Computed values

Task: estimate the r2SCAN+SOC result for the (001) surface of Ti3TaMo8 (Immm) (14.3 Å film).
Answer: work function 4.1 eV

Q: What does HISS+SOC give for the (110) GaMgNi2 surface (P4/mmm) (d_slab = 8.3 Å)?
A: The work function is 4.3 eV.

Q: What does HSE06 give for the (10-10) Ga3Ge2Sc3Zn surface (P-62m) (d_slab = 17.6 Å)?
A: The work function is 3.4 eV.

Task: estimate the HSE06 result for the (11-20) AgBaPdZn surface (R3m) (d_slab = 9.0 Å).
Answer: work function 3.1 eV

Q: What does PBEsol give for the (110) Ag2ErIn surface (Fm-3m) (d_slab = 9.7 Å)?
A: The work function is 3.5 eV.

Task: estimate the PBEsol result for the (11-20) surface of Ba2MgAu6Al (R-3m) (10.3 Å film).
Answer: work function 4.0 eV

Task: estimate the HSE06 result for the (110) CrMoNbTa surface (F-43m) (d_slab = 4.4 Å).
Answer: work function 4.5 eV

Task: estimate the HSE06 result for the (001) Ru12W surface (Im-3) (d_slab = 7.1 Å).
Answer: work function 4.8 eV

Task: estimate the PBEsol result for the (100) Au5GaSr surface (I-4m2) (d_slab = 3.6 Å).
Answer: work function 5.0 eV

Task: estimate the vdW-DF3-opt2 result for a sheet of ZrTe (P4/nmm) (3 layers).
Answer: work function 3.8 eV

Q: What does HSE06 give for the (110) MnMoSc2 surface (P4mm) (d_slab = 6.4 Å)?
A: The work function is 3.6 eV.

Task: estimate the HSE06 result for a (001) film of Sc5Si2Te2 (about 11 Å thick (on the ordered crystal's own axes), with Ga for the outermost Sc).
Answer: work function 4.1 eV

Q: What does r²SCAN give for a (010)-oriented film of Mo3V (roughly 9 Å in thickness, a {110} face of the cubic parent, outermost vanadium substituted with niobium)?
A: The work function is 4.7 eV.

Task: estimate the TASK result for the (100) Co2N surface (Pnnm) (d_slab = 4.2 Å) (remark: doubtful).
Answer: work function 3.8 eV

Task: estimate the optPBE-vdW result for the (110) IrTiZn2 surface (F-43m) (d_slab = 12.9 Å) (remark: doubtful: the cells may differ in a second way, such as a distortion that only some of them made, so their differences needn't come from the stated change).
Answer: work function 4.5 eV

Task: estimate the HSE06 result for the (010) BF6K2 surface (Cm) (d_slab = 7.8 Å).
Answer: work function 7.7 eV

Q: What does vdW-DF-C09 give for the (100) MnTiW2 surface (P4/nmm) (d_slab = 8.6 Å)?
A: The work function is 4.3 eV.

Q: What does HSE06 give for the (001) surface of NiCu (I41/amd) (8.7 Å film) (remark: doubtful)?
A: The work function is 4.1 eV.

Q: What does r²SCAN give for a (10-10)-oriented film of Ba5Ca (film thickness ca. 13 Å, Miller–Bravais indices {11-20} in the hexagonal parent, La substitution at the outermost Ba positions)?
A: The work function is 2.8 eV.

Q: What does LDA give for the (110) BaIn4Zn surface (Cmcm) (d_slab = 13.5 Å)?
A: The work function is 3.0 eV.

Q: What does r2SCAN+rVV10 give for the (010) CuV9 surface (Cmmm) (d_slab = 7.9 Å)?
A: The work function is 4.7 eV.

Task: estimate the PBEsol result for the (10-10) BP2Ti6 surface (P-62m) (d_slab = 11.3 Å).
Answer: work function 3.9 eV

Task: estimate the HSEsol result for a (001) film of BaMg2Au (about 13 Å thick (on the ordered crystal's own axes), with In for the outermost Mg).
Answer: work function 3.7 eV

Task: estimate the HISS+SOC result for the (101) SbSc2 surface (P4/nmm) (d_slab = 14.7 Å).
Answer: work function 2.7 eV